HSE06 ΔSCF on r²SCAN geometries run on a-InGaZnO4 (low density, 5.24 g/cc), O atom (neighbours Ga at 1.85 Å (which has 4 O), Ga at 1.99 Å (5 O), In at 2.23 Å (6 O), In at 2.47 Å (5 O); 3.33 Å from the defect) at an O vacancy (charge +2; the missing O was bonded to 2 Ga and 1 Zn; nearest metals Zn at 2.3 Å, Ga at 2.5 Å, Ga at 2.7 Å, In at 3.3 Å and Ga at 3.8 Å) (remark: not checked against measurements; a learned potential made the glass; includes a lasting rearrangement of the glass; without the cell's charged background, about 0.2 eV higher per unit of positive charge) finished: ΔBE(O 1s) relative to the O mean in the defect-free film = 0.03 eV